First-principles data

DFT-PBE run on Nb4PbCaBa2O12 (space group I4/mmm) (remark: doubtful: it includes the strain energy of another functional's geometry) finished: E_mix (ref. BaCaNb2O6 and BaPbNb2O6, both P4/mmm) = 1.364 meV per atom